Simulation summary

Compound  Space group  Case  Functional  Result
NiCu  C2/m, No. 12  [001]–[010] shear strain: +3.6%  PBE  mean distance to the nearest neighbour 2.468 Å; shortest distance from Cu to its first shell of neighbours 2.474 Å; longest distance from Cu to its first shell of neighbours 2.595 Å
NbPCl  P-6m2  on the lattice of NbPBr  PBE+D3(BJ)  mean distance to the nearest neighbour 2.514 Å; mean distance from the Cl site to its 3 nearest neighbours 2.574 Å